Simulation summary

According to r2SCAN on HSE06 geometries, a F-on-O substitution complexed with an interstitial H atom in low quartz (SiO$_2$) (charge -1, spin 1/2, about C1 symmetry, nucleus: O with 2 Si at 1.59 to 1.71 Å, 3.02 Å from the atom with the most spin) (remark: this charge is never the stable one) has an electric quadrupole interaction constant eQV_zz/h of O-17 of -5.40 MHz and an atomic spin population (Voronoi partitioning) of 0.029 electrons.